DFT results

Crystal & Symmetry & System & lab value & Theory & Remark & Result \\
\hline
TiTa6Nb2 & P-3m1 & (11-20) surface, 9.2 Å film & - & r²SCAN+D3(BJ) & - & calculated VBM–CBM gap 0.00 eV \\
CuInS2 & Pna21 & (010) surface, 11.6 Å film & bulk CuInS2 (tetragonal, I-42d): band gap 1.5 eV (direct) & HSE06 hybrid DFT & - & calculated VBM–CBM gap 1.77 eV \\
YScAu$_{2}$Ga$_{2}$ & - & thin (11$\bar{2}$0)-oriented layer, thickness ≈ 9 Å, Ag substituted for the outermost Au & - & HSE06 hybrid DFT & - & calculated VBM–CBM gap 0.00 eV \\
Fe$_{3}$Al$_{5}$ & P4/mmm & - & - & SCAN+rVV10 & - & calculated VBM–CBM gap 0.00 eV \\
In$_{3}$AsSSe$_{2}$ & Pmn2$_{1}$ & - & - & BEEF-vdW & doubtful: it includes the strain energy of another functional's geometry & ΔE$_{f}$ -0.43 eV per atom \\
GaAl$_{5}$N$_{5}$P & R3 & substitutional B on the Al site (B$_{Al}$) (site 1 of 3), 1 of 10 replaced & - & rMS-RPBEl & doubtful: it includes the strain energy of another functional's geometry & substitutional energy 1.74 eV \\
Ta$_{5}$Al$_{3}$C & P$\bar{3}$1m & substitutional In on the Al site (In$_{Al}$), 1 of 18 replaced & - & BEEF-vdW & - & N(E) within ~0.4 eV of E$_{F}$ 0.415 states/eV per atom \\
TiHg & - & thin (101)-oriented layer, thickness ≈ 14 Å, Pd substituted for the outermost Hg & - & r2SCAN meta-GGA & doubtful & net magnetization 0.64 μB per atom \\